Simulation summary

HfZrO₄ (HZO) [Pc, No. 7], La on the Hf site, overall spin moment 2 μB when the defect charge is +1, 1 μB when it is 0 by HISS (remark: the same atoms are lower as another defect; the host also self-traps holes; from an extrapolated curve; such barriers missed their lab check, and real ones can be far lower) → classical thermal barrier for hole capture from the 1D configuration-coordinate model, starting charge state 0 0.01 eV, hole capture barrier from Marcus theory (initial charge state 0) 0.02 eV
single N adatom on clean TaC(100) by RPBE (remark: not checked against measurements) → Eb of the adatom relative to the free atom (negative = bound) -5.010 eV
amorphous In-Ga-Zn oxide (In:Ga:Zn = 2:1:2), Ga atom (bonded to 4 O at 1.81 to 1.92 Å), defect-free, quenched sample 5 by LAK on r2SCAN geometries (remark: such values missed their lab check; a learned potential made the glass; the sign means little, as η is near 1) → nuclear quadrupole coupling constant C_Q of ⁷¹Ga 19.2 MHz
non-crystalline In-Ga oxide of metal composition In:Ga = 1:5, O atom (neighbours Ga at 1.86 Å (which has 4 O), Ga at 1.99 Å (4 O), In at 2.09 Å (6 O)), undefected host, quenched structure no. 3, broadening width 1 eV, energies corrected to reproduce the experimental peak in ZnO by r2SCAN with half a core hole (remark: such values missed their lab check; a learned potential made the glass) → O K-edge absorption threshold (taken at a cross-section of 0.25 Mb) 532.06 eV, center of gravity of the O K-edge absorption from 528 to 548 eV 538.91 eV, photon energy of the 1st of 3 absorption maxima at the oxygen K edge 535.2 eV, photon energy of O K-edge absorption peak 2 of 3 538.9 eV, E_peak (O K-edge absorption, peak 3 of 3) 541.3 eV
Hf–N bond cleavage in Hf(OH)₃-NHHf(OH)₃ (a cluster model of an oxidized hafnium nitride surface) by OH⁻ in aqueous solution, microsolvated by 3 additional H2O, c(etchant) = 1 mol/L, bond hydrolysis by r2SCAN-D4/SMD//B3LYP-D4 (remark: this method missed its lab check; includes the metal's uptake of water; the metal may hold too few waters; forms with a further bridge, which can be much lower, were left out) → ΔGRC relative to isolated reactants (T = 25 °C) -196.5 kJ/mol, Gibbs energy of activation Δ‡G from separated reactants (hafnium–nitrogen bond cleavage, T = 25 °C) -144.8 kJ/mol, Gibbs energy ΔG of the post-reactive complex relative to the reactants at infinite separation (25 °C) -227.8 kJ/mol
non-crystalline In-Ga oxide of metal composition In:Ga = 2:1, O atom (bonded to 3 In and 1 Ga; to 2 In and 1 Ga without the defect; 3.21 Å from the defect) at an O vacancy (charge 0; the missing O was bonded to 2 In and 1 Ga; nearest metals Ga at 1.7 Å, In at 1.9 Å, In at 2.4 Å, In at 3.0 Å and Ga at 3.1 Å) by DFT-r2SCAN (remark: not checked against measurements; a learned potential made the glass; with the core hole its sign may differ) → initial-state oxygen 1s core-electron binding energy minus its mean value in the film without defects -0.39 eV, change in the atom's initial-state O 1s binding energy on introducing the defect 0.03 eV
non-crystalline In-Zn oxide of metal composition In:Zn = 1:3, Zn atom (neighbours O at 1.97, 2.02, 2.03 and 2.03 Å; nearest metal Zn at 2.69 Å; 2.05 Å from the defect) at an O vacancy holding one H (charge 0; as H on metal; the missing O was bonded to 4 Zn; nearest metals Zn at 1.9 Å, Zn at 2.1 Å, Zn at 2.1 Å, Zn at 2.7 Å and Zn at 3.3 Å) by HSE06 on r2SCAN geometries (remark: not checked against measurements; a learned potential made the glass; the structure isn't a minimum in HSE06; it may ionize in a larger cell; the isotropic part lacks core polarization; this form is never the stable one in HSE06) → A_iso(⁶⁷Zn) 17.3 MHz, principal ⁶⁷Zn hyperfine coupling constant of smallest magnitude 16.8 MHz, intermediate-magnitude ⁶⁷Zn A-tensor principal component 16.9 MHz, largest-magnitude principal component of the zinc-67 hyperfine interaction 18.3 MHz
hafnon (hafnium silicate), Zr at an interstitial site, lowest-energy structure on the migration pathway by DFT-r2SCAN (remark: a rival form or path lies close; not checked against measurements) → Ω_rel for q = +4 with EF at the valence-band maximum 18.4 Å³, relaxation volume of the defect with charge +4, electron chemical potential at the CBM 34.3 Å³
a-InGaZnO (In:Ga:Zn = 1:4:1), Ga atom (with a share of the trapped electrons; neighbours O at 1.88, 1.90, 2.05 and 2.14 Å; nearest metal Ga at 2.44 Å; 3.93 Å from the defect) at an O vacancy holding one H (charge -1; as H on metal; the missing O was bonded to 1 In, 2 Ga and 1 Zn; nearest metals Ga at 1.7 Å, Zn at 2.1 Å, In at 2.3 Å, Ga at 2.6 Å and Ga at 3.4 Å) by LAK ΔSCF on r2SCAN geometries (remark: not checked against measurements; a learned potential made the glass; metals trap two of the electrons, and in HSE06 such forms are almost never as stable as charge +1; includes a lasting rearrangement of the glass; without the cell's charged background, about 0.2 eV higher per unit of positive charge) → core-electron binding energy shift ΔCEBE of Ga 2p from the Ga mean in the defect-free film -0.45 eV
SiH3(NMe2) adsorbed on Ge(110), with one H on each top Ge atom, coverage 0.74 per nm², intact by ωB97M-V//r2SCAN+rVV10 (remark: not checked against measurements) → adsorption energy, defined as E(adsorbate/surface) − E(surface) − E(free adsorbate) -0.42 eV
aqueous conversion of [Ti(NH2OH)(H2O)5]³⁺ (octahedral, doublet, ligand bound by 1 O on N, protonated at amine N) to [Ti(NH2OH)(H2O)6]³⁺ (pentagonal bipyramidal, doublet, ligand bound by 1 O on N, protonated at amine N), balanced by liquid water; ligand, in any protonation state: hydroxylamine by ωB97M-V/SMD//B3LYP-D4 with 12 explicit outer waters and a learned potential's vibrations (remark: not checked against measurements; unsure by about 10 kJ/mol) → standard free energy change ΔG° at 25 °C 14.0 kJ/mol
Sc interface diffusion at the Ru(0001) ∥ TiN(111) CSL interface (Ti termination), near-coincidence 16:13 cell, rotated through 13.9°, TiN layer under 0.3% and 0.3% in-plane strain by DFT-PBEsol (remark: the same calculation in r2SCAN missed its lab check; an idealized interface) → activation energy for diffusion along [21̄1̄0] (including any defect formation energy) 4.21 eV, activation energy for diffusion along [011̄0] (including any defect formation energy) 4.21 eV, activation energy difference relative to bulk diffusion, along the easiest direction -0.87 eV, Qgb,min − Q_bulk + E_seg -1.20 eV
SiF₃I···AlFI₂ product complex formed by gas-phase ligand exchange between SiF₄ and AlI₃, singlet state by PW6B95-D3(BJ)//ωB97X-D3(BJ) (remark: not checked against measurements) → relative enthalpy at 298 K (vs. separated reactants) 9.9 kJ/mol
rutile GeO2 [P42/mnm], Sr on Ge's site by DD-RSH-CAM (remark: a charge may not be stable; the host's gap may be too wide) → acceptor level (0/-) above Ev 2.01 eV, acceptor level (0/-) below Ec 3.18 eV, double acceptor level (-/2-) above Ev 2.08 eV, double acceptor level (-/2-) below Ec 3.11 eV
bare C54-TiSi2(001), C atom (bonded to 3 H and O) of intact adsorbed SiMe3(OMe), coverage 0.64 per nm² by PBEsol ΔSCF on r2SCAN+rVV10 geometries (remark: its lab check passed, but had no case like this; the thin slab distorts; the surface is metastable, as it has a lower form; at best metastable, as a reacted form is lower; a bond of the surface opens) → C 1s binding energy (referenced to the Fermi level, calibrated to one measured line) 286.91 eV
gallium vacancy in the vicinity of the interface between a pseudomorphic Al₀.₅Ga₀.₅N layer and GaN(0001), 3.6 Å into the GaN from interface 1 (Ga-face (0001) GaN against Al₀.₅Ga₀.₅N), site bonded to 4 N by DFT-HSE06 (remark: one site in one model; this method missed its lab check) → defect effective U parameter centered on charge state -1 0.43 eV, defect effective U parameter centered on charge state -2 0.40 eV
diamond cubic silicon [Fd3̄m, No. 227], Cr–Ga defect pair (Crᵢ–Ga_{Si}), charge +1, spin 2, about Cs symmetry, nucleus: Si with 4 Si at 2.33 to 2.42 Å and 1 Cr at 2.52 Å, 2.52 Å from the atom with the most spin, mean of 2 alike by r2SCAN on HSE06 geometries → Voronoi atomic spin population ρ 0.071 electrons
SiH₃–Cl bond-breaking step SiH₃Cl* → SiH₃* + Cl* on Si-terminated t-MoSi₂(112) with 2.4 (CH₃)₃CN nm⁻² preadsorbed, slab cell with a surface area of 1.65 nm² by rev-vdW-DF2 (remark: the barrier may be too low, as DFT didn't follow the whole path) → Si–Cl distance in the transition state, breaking bond 2.77 Å, magnitude of the imaginary frequency at the transition state in the rigid-slab approximation 177 cm^-1, Q_ads^TS (Bader, net) -0.64 e, ZPVE correction to the forward barrier height -0.09 eV
a free-standing (101) film of 8 cation layers cut from polar orthorhombic (Pca21) ZrO2, polar axis c, with 3 × (O added as a peroxide) on each face per 37 Å² cell by one-shot HSE06 on r2SCAN+rVV10 orbitals and geometries (remark: not checked against measurements; includes the effect of the field from its faces' net charge; the bare film is only metastable) → adsorption energy per O atom as peroxide, relative to the bare film and O₂ (negative if favorable) 0.394 eV
tetragonal NbAl₃ (niobium trialuminide) [I4/mmm, No. 139], D0₂₂-type, [11̄0] shear on (110), only the resolved shear stress nonzero by DFT-r2SCAN (remark: past the first instability in r2SCAN) → minimum phonon frequency over q-points commensurate with a small supercell at a shear strain of 19.2% (excluding acoustic modes at Γ, imaginary given as negative) -1.87 THz
Si substituting for Co at the coincidence interface of Si-terminated CoSi2(111) with Ta-terminated WC-type TaN(0001), antisite defect on an Co site 1.0 Å off the interface plane, 1 antisite per 0.86 nm², 7:12 surface-cell ratio, 10.9° in-plane rotation, TaN under -2.2% and -2.2% strain by DFT-r2SCAN (remark: not checked against measurements; an idealized interface, with no sites tried inside the TaN) → impurity segregation energy with respect to a substitutional lattice site in bulk CoSi₂ (negative if bound) 0.30 eV
bare Al(111), ordered monolayer of the carboxylic acid C12H22O2 (R-COOH → RCOO* + ½ H2, R = undec-10-enyl), 4.15 molecules per nm², 2 per cell by optB88-vdW on rev-vdW-DF2 geometries (remark: not checked against measurements; a thicker slab binds a little more weakly) → energy of reaction per attached molecule starting from the unfunctionalised substrate and the gas (negative if downhill) -3.10 eV
Be-doped, O-deficient tetragonal Hf₀.₅Zr₀.₅O₂ (P42/nmc) with Be on 3.12% of cation sites and compensating vacancies on 1.56% of O sites, film constrained in plane to the (001) net of the polar phase, biaxially strained by +2%, own lowest-energy orientation, alloy modeled by one Zr₁₆Hf₁₅BeO₆₃ SQS by HSE06 on r2SCAN+rVV10 geometries (remark: not checked against measurements; the tetragonal cell is distorted, and is tetragonal only on average) → highest occupied state relative to that of the polar Pca2_1 film (anion alignment) -0.14 eV, conduction-band offset relative to the polar Pca21 film (anion-aligned) 0.22 eV
tetragonal Al3 Ru2 [I4/mmm, No. 139], vanadium on the Ru site, chemical potentials bounded by the elemental phases or spontaneous vacancy formation, competing compounds not considered by DFT-r2SCAN (remark: not checked against measurements) → V impurity formation energy in the Ru-rich limit, referenced to bulk V 1.38 eV, V impurity formation energy in the Al-rich limit, referenced to bulk V -0.53 eV
gaseous Sb(OH)2, name: dihydroxoantimony by binary-encounter-Bethe (BEB) theory on G0W0 levels//ωB97X-D3(BJ) (remark: this method missed its lab check) → σ_max (total electron-impact ionization) 8.51 Å²
CH3OH adsorbed on Ru(10-15) precovered with 1.2 dmbd per nm², 1.69 nm² cell, dmbd: 2,3-dimethylbutadiene by RPBE//rev-vdW-DF2 (remark: the same calculation in rev-vdW-DF2 missed its lab check on clean surfaces) → energy of adsorption (negative = exothermic) -0.30 eV
CH₃CH₂OH* → CH₂CH₂OH* + H* on acac-precovered Mo(110) (2.3 acac/nm²), 1.75 nm² cell, acac: acetylacetonate by r2SCAN+rVV10//rev-vdW-DF2 (remark: the same calculation in rev-vdW-DF2 missed its lab check on clean surfaces' barriers; the layer has a lower arrangement that the search missed; the clean surface's cell may differ in width) → transition-state energy relative to that on the clean surface, both referenced to the gas phase 0.19 eV
Ta4N5 [I4/m], interstitial H, under 1 bar of H2, if no compound forms by PBEsol on rescaled r2SCAN geometries (remark: not checked against measurements) → log10 of the equilibrium concentration of dissolved H in atoms per host atom at 100 °C -20.4, log10 of the equilibrium concentration of dissolved H in atoms per host atom at 400 °C -13.0, log10 of the equilibrium concentration of dissolved H in atoms per host atom at 800 °C -9.6
gas-phase dissociative electron attachment e⁻ + TeH(OtBu) → Te(OtBu) + H⁻ by ωB97M-V//ωB97X-D3(BJ) (remark: not checked against measurements) → 0 K thermochemical threshold energy 1.81 eV
reaction OH* → H* + O* on Al/Cu-terminated θ-CuAl2(101) by RPBE//rev-vdW-DF2 (remark: not checked against measurements) → reaction energy E_rxn, non-interacting separate adsorbates -0.35 eV
gas-phase ligand exchange SiH2I2 + SiH2I2 → SiHI3 + SiH3I by ωB97M-V//ωB97X-D3(BJ) (remark: not checked against measurements) → ΔH_rxn at 298 K 1.1 kJ/mol, Gibbs free energy change for the reaction at 100 °C and 1 bar 5.2 kJ/mol, Gibbs free energy change for the reaction at 200 °C and 1 bar 6.5 kJ/mol, Gibbs free energy change for the reaction at 300 °C and 1 bar 7.8 kJ/mol, Gibbs free energy change for the reaction at 400 °C and 1 bar 9.2 kJ/mol
gas-phase protolysis Mo(CH2CHCH2)Cp(CO)2 + (CH3)2NNH2 → Mo(CH3N(CH3)NH)Cp(CO)2 + CH3CHCH2 by transition-state theory with Eckart tunneling on PW6B95-D3(BJ)//ωB97X-D3(BJ) (remark: the same calculation in ωB97M-V missed its lab check on rates) → log10 of the bimolecular rate constant in cm³/(molecule·s) at 100 °C (high-pressure limit) -31.8, log10 of the bimolecular rate constant in cm³/(molecule·s) at 200 °C (high-pressure limit) -28.5, log10 of the bimolecular rate constant in cm³/(molecule·s) at 300 °C (high-pressure limit) -26.2, log10 of the bimolecular rate constant in cm³/(molecule·s) at 400 °C (high-pressure limit) -24.6